{"formula": "K2NiF4-type Ca2SiO4", "sg": "I4/mmm", "xc": "DFT-r2SCAN", "electronic permittivity by r2SCAN": 3.50}